Computed values

When brownmillerite-type Ca2Al2O5 is calculated with diffusion Monte Carlo on cohesion (with LDA's fixed nodes, against r2SCAN), the DMC correction to the cohesive energy is -0.11 eV per atom.
When Li2CaI4 (C2/m) is calculated with diffusion Monte Carlo on cohesion (with LDA's fixed nodes, against r2SCAN), the DMC correction to the cohesive energy is 0.09 eV per atom.
We ran diffusion Monte Carlo on cohesion (with LDA's fixed nodes, against r2SCAN) on cubic BaF2 (Fm-3m) and found that its DMC correction to the cohesive energy is -0.04 eV per atom.
When orthorhombic SiB3 (Imma, no. 74) is calculated with diffusion Monte Carlo on cohesion (with LDA's fixed nodes, against r2SCAN), the DMC correction to the cohesive energy is -0.13 eV per atom.
We ran diffusion Monte Carlo on cohesion (with LDA's fixed nodes, against r2SCAN) on SrSbF5 (Pbcm) and found that its DMC correction to the cohesive energy is -0.07 eV per atom.
When Cs2NaAl3F12 (R-3m) is calculated with diffusion Monte Carlo on cohesion (with LDA's fixed nodes, against r2SCAN), the DMC correction to the cohesive energy is 0.05 eV per atom.
We ran diffusion Monte Carlo on cohesion (with LDA's fixed nodes, against r2SCAN) on orthorhombic Sr5(BO3)3Br (C2221, no. 20) and found that its DMC correction to the cohesive energy is -0.09 eV per atom.
When orthorhombic Sb(SH)S (Pnma, no. 62) is calculated with diffusion Monte Carlo on cohesion (with LDA's fixed nodes, against r2SCAN+rVV10), the DMC correction to the cohesive energy is -0.14 eV per atom.